DFT (PBEsol) run on rutile GeO2 (P42/mnm), +0.8% uniaxial strain along [001] finished: strain-induced change in total energy = 0.753 meV atom⁻¹, tension-positive uniaxial stress = 3.202 GPa
WC run on Pt₂Rh₃Al₅ (P4/mmm) finished: electronic density of states near the Fermi level (within about 0.2 eV) = 0.415 states/eV per atom
r2SCAN meta-GGA run on AgCuZnSiTe2Se2 (P1) finished: harmonic mean of the directional hole effective masses = 0.316 m_0, largest normal-mode wavenumber at the simulation cell's Brillouin-zone center = 366.9 cm-1, formation energy referenced to the I4̄ phases of AgCuZnSiSe₄ and AgCuZnSiTe₄ = 12.36 meV atom⁻¹
DFT (PBEsol) run on TaAu3 (P63/mmc), on the lattice of TaRh3 finished: ab-plane electron-phonon resistivity at 300 K = 48.33 μΩ·cm, c-axis resistivity due to electron-phonon scattering at 300 K = 51.45 μΩ·cm, e-ph coupling constant = 0.547, electron MFP at 300 K = 5.859 nm
PET-MAD-S 1.6+D3(BJ) (machine-learned potential) run on ordered Al₀.₅Ga₀.₅Te (Cm) finished: average volume per atom = 31.0 Å^3/atom
r2SCAN meta-GGA run on ordered Hf₀.₂₅Zr₀.₇₅Au₂ (Immm) finished: ρ = 15.05 g/cc, ⟨d_NN⟩ = 2.899 Å, lattice parameter a = 5.050 Å, lattice parameter b = 8.776 Å, lattice constant c = 10.10 Å, average nearest-neighbor distance at the 10-coordinate Au site = 2.918 Å
HSE06 hybrid DFT run on ScPtCuIn (F4̄3m), fixed ScPtPdIn cell finished: calculated electronic band gap = 0.00 eV
PET-MAD-S 1.6 (machine-learned potential) run on ordered CaHf₀.₅Zr₀.₅Sb₂ (P2/m) finished: formation enthalpy = -0.95 eV/atom
DFT (PBEsol) run on PbMg4Te3Se2 (C2/m) finished: formation enthalpy = -0.85 eV/atom
DFT (PBEsol) run on Sc₄In₂O (I4/mmm) finished: C33 = 147.9 GPa, C44 = 13.81 GPa, polycrystalline Poisson's ratio ν (Hill average) = 0.319, polycrystalline longitudinal sound velocity = 5.062 km/s, transverse elastic wave velocity in the polycrystal = 2.611 km/s, elastic Debye temperature θ_D = 321.4 K
PET-OMAD-S (machine-learned potential) run on Ca₂ScWS₃O₃ (P1) finished: average volume per atom = 16.7 Å^3/atom
DFT (PBEsol) run on HfSiS4 (I41/amd) finished: average volume per atom = 20.5 Å^3/atom
optB88-vdW run on Ru₂NiAl₃ (P3̄m1) finished: frequency of the lowest Γ-point optical mode (negative values denote imaginary frequencies) = 179.8 cm-1
r²SCAN-L run on Ga₃AlN₂SbP (Cm) finished: electronic density of states near the Fermi level (within about 0.4 eV) = 0.214 states/eV per atom
HSE06 hybrid DFT run on Y₂Ir₂In (Immm), -3% equibiaxial strain in (100) (remark: without LO-TO splitting) finished: maximum zone-center phonon frequency (no LO-TO splitting) = 205 cm-1
MS2 run on AgGe₂SiP₄ (Fmm2) (remark: doubtful: it includes the strain energy of another functional's geometry) finished: formation enthalpy = 0.03 eV/atom